When the intermediate in the aqueous cleavage of the Si-O bond of Si(NH2)2(OH)-OSiH3 (a cluster model of silicon oxynitride) by OH⁻ with N(CH3)4⁺ (3 further explicit waters, etchant at 1 mol/L, its parts already together, associative path; at this point: adduct) is calculated with ωB97M-V/SMD//B3LYP-D4, the Si–O(leaving group) Wiberg bond index is 0.52, the charge of the central Si in Knizia's intrinsic atomic orbital scheme is 1.77 e and the leaving O atom charge (IAO) is -1.05 e.